According to HSE06, a complex of an yttrium substitutional on hafnium and a carbon substitutional on oxygen in o-HfO2 in Pca21, #29 (charge 0, spin 1/2, on the O site with 4 Hf at a mean 2.18 Å, about C1 symmetry, nucleus: O with 1 C at 1.44 Å and 4 Hf at 2.16 to 2.74 Å, 1.44 Å from the atom with the most spin) (remark: the electron may be partly the host's own) has an oxygen-17 hyperfine interaction tensor eigenvalue closest to zero of 5.46 MHz, a ¹⁷O HFC principal value Aii (second largest in magnitude) of 7.60 MHz, a ¹⁷O A-tensor eigenvalue of largest magnitude of -47.3 MHz and an A_iso^core(¹⁷O) of 13.7 MHz.
According to HSE06, La on Zr's site next to Ti on Zr's site in monoclinic ZrO2 in P21/c (charge -2, spin 1/2, about C1 symmetry, nucleus: O with 2 Zr at 2.03 to 2.06 Å and 1 Ti at 2.10 Å, 2.1 Å from the atom with the most spin) has an oxygen-17 hyperfine interaction tensor eigenvalue closest to zero of -0.83 MHz, a ¹⁷O HFC principal value Aii (second largest in magnitude) of 3.68 MHz, a ¹⁷O A-tensor eigenvalue of largest magnitude of 4.08 MHz and an A_iso^core(¹⁷O) of -0.03 MHz.
According to HSE06, a complex of an oxygen vacancy and a strontium substitutional on hafnium in ordered Hf0.5Zr0.5O2 in Pc, #7 (polar orthorhombic phase, Hf and Zr in alternate (001) planes, charge -1, spin 1/2, on the O site with 2 Hf and 1 Zr at a mean 2.11 Å, about C1 symmetry, nucleus: O with 2 Hf at 2.12 to 2.24 Å and 2 Zr at 2.15 to 2.21 Å, 2.21 Å from the atom with the most spin) has an oxygen-17 hyperfine interaction tensor eigenvalue closest to zero of -10.4 MHz, a ¹⁷O HFC principal value Aii (second largest in magnitude) of -10.5 MHz, a ¹⁷O A-tensor eigenvalue of largest magnitude of -15.0 MHz and an A_iso^core(¹⁷O) of 0.84 MHz.
According to HSE06, a complex of a silicon-on-hafnium antisite defect and a fluorine substitutional on oxygen in zircon-type HfO4Si (charge +2, spin 1/2, about C1 symmetry, nucleus: O with 1 Si at 1.57 Å and 1 Hf at 2.06 Å, 2.55 Å from the atom with the most spin) has an oxygen-17 hyperfine interaction tensor eigenvalue closest to zero of 1.13 MHz, a ¹⁷O HFC principal value Aii (second largest in magnitude) of 1.40 MHz, a ¹⁷O A-tensor eigenvalue of largest magnitude of -46.2 MHz and an A_iso^core(¹⁷O) of 13.2 MHz.
According to HSE06, a palladium substitutional on zinc in wurtzite OZn (charge -1, spin 1/2, about Cs symmetry, nucleus: O with 4 Zn at 1.96 to 1.99 Å, 3.25 Å from the atom with the most spin) has an oxygen-17 hyperfine interaction tensor eigenvalue closest to zero of -4.00 MHz, a ¹⁷O HFC principal value Aii (second largest in magnitude) of -4.15 MHz, a ¹⁷O A-tensor eigenvalue of largest magnitude of -7.82 MHz and an A_iso^core(¹⁷O) of 0.74 MHz.
At the HSE06 level, a gallium vacancy in β-Ga2O3 in C2/m, #12 (charge +1, spin 1, on the Ga site with 4 O at a mean 1.84 Å, about C1 symmetry, nucleus: O with 1 O at 1.31 Å and 1 Ga at 2.17 Å, 6.62 Å from the atom with the most spin) (remark: a lower, rearranged state exists; the state is in doubt) shows an oxygen-17 hyperfine interaction tensor eigenvalue closest to zero of 23.0 MHz, a ¹⁷O HFC principal value Aii (second largest in magnitude) of 25.2 MHz, a ¹⁷O A-tensor eigenvalue of largest magnitude of -126 MHz and an A_iso^core(¹⁷O) of 41.8 MHz.
At the HSE06 level, Bi on Si's site in α-quartz SiO2 in P3221 (charge 0, spin 1/2, about C1 symmetry, nucleus: O with 1 Si at 1.62 Å and 1 Bi at 2.07 Å, 3.94 Å from the atom with the most spin) shows an oxygen-17 hyperfine interaction tensor eigenvalue closest to zero of -42.2 MHz, a ¹⁷O HFC principal value Aii (second largest in magnitude) of -42.6 MHz, a ¹⁷O A-tensor eigenvalue of largest magnitude of -171 MHz and an A_iso^core(¹⁷O) of 35.5 MHz.
At the HSE06 level, a complex of a nitrogen substitutional on oxygen and a magnesium substitutional on aluminum in alpha-Al2O3 (charge +3, spin 1/2, about C1 symmetry, nucleus: O with 1 N at 1.35 Å and 3 Al at 1.97 to 2.15 Å, 1.35 Å from the atom with the most spin) shows an oxygen-17 hyperfine interaction tensor eigenvalue closest to zero of 6.78 MHz, a ¹⁷O HFC principal value Aii (second largest in magnitude) of 9.08 MHz, a ¹⁷O A-tensor eigenvalue of largest magnitude of -51.2 MHz and an A_iso^core(¹⁷O) of 13.6 MHz.
According to HSE06, a complex of an yttrium substitutional on titanium and a nitrogen substitutional on oxygen in anatase O2Ti (charge +1, spin 1/2, about Cs symmetry, nucleus: O with 3 Ti at 1.91 to 1.99 Å, 2.7 Å from the atom with the most spin, mean of 2 alike) has an oxygen-17 hyperfine interaction tensor eigenvalue closest to zero of -1.77 MHz, a ¹⁷O HFC principal value Aii (second largest in magnitude) of -2.29 MHz, a ¹⁷O A-tensor eigenvalue of largest magnitude of -10.4 MHz and an A_iso^core(¹⁷O) of 2.09 MHz.
At the HSE06 level, a cobalt substitutional on titanium in tetragonal O3SrTi in I4/mcm, #140 (charge 0, spin 1/2, about C1 symmetry, nucleus: O with 1 Co at 1.91 Å, 1 Ti at 1.98 Å and 4 Sr at 2.66 to 2.77 Å, 1.91 Å from the atom with the most spin) (remark: some of the distortion may be the host's own) shows an oxygen-17 hyperfine interaction tensor eigenvalue closest to zero of -4.56 MHz, a ¹⁷O HFC principal value Aii (second largest in magnitude) of -5.22 MHz, a ¹⁷O A-tensor eigenvalue of largest magnitude of 15.0 MHz and an A_iso^core(¹⁷O) of -6.72 MHz.
At the HSE06 level, a complex of a magnesium vacancy and a fluorine substitutional on oxygen in periclase (MgO) (charge +1, spin 1, about Cs symmetry, nucleus: O with 6 Mg at 2.06 to 2.14 Å, 2.94 Å from the atom with the most spin, mean of 3 alike) (remark: HSE06, which gave the structure, may spread the hole too far) shows an oxygen-17 hyperfine interaction tensor eigenvalue closest to zero of 1.57 MHz, a ¹⁷O HFC principal value Aii (second largest in magnitude) of 1.62 MHz, a ¹⁷O A-tensor eigenvalue of largest magnitude of -6.24 MHz and an A_iso^core(¹⁷O) of 2.09 MHz.
According to HSE06, vanadium (V, which isn't a vacancy) on Ge's site in rutile GeO2 in P42/mnm (charge 0, spin 1/2, about D2h symmetry, nucleus: O with 3 Ge at 1.87 to 1.92 Å, 3.45 Å from the atom with the most spin, mean of 4 alike) has an oxygen-17 hyperfine interaction tensor eigenvalue closest to zero of -1.54 MHz, a ¹⁷O HFC principal value Aii (second largest in magnitude) of -1.96 MHz, a ¹⁷O A-tensor eigenvalue of largest magnitude of -3.24 MHz and an A_iso^core(¹⁷O) of 0.27 MHz.
At the HSE06 level, N on O's site next to W on In's site in InGaZnO4 in P2/m (Ga and Zn ordered in rows, charge +1, spin 1/2, on the In site with 6 O at a mean 2.19 Å and the O site with 1 Ga and 3 In at a mean 2.15 Å, about Cs symmetry, nucleus: O with 1 Zn at 2.02 Å, 1 W at 2.05 Å and 2 In at 2.19 to 2.24 Å, 2.05 Å from the atom with the most spin, mean of 2 alike) (remark: sensitive to the k-mesh) shows an oxygen-17 hyperfine interaction tensor eigenvalue closest to zero of -1.31 MHz, a ¹⁷O HFC principal value Aii (second largest in magnitude) of -4.08 MHz, a ¹⁷O A-tensor eigenvalue of largest magnitude of -15.9 MHz and an A_iso^core(¹⁷O) of 1.49 MHz.